Crystal, Symmetry, Theory, Energy of formation [eV/atom]
tetragonal K3NaSe8Sn3, "P4/nbm, no. 125", "r2SCAN+rVV10, corrected for spin-orbit coupling", -0.92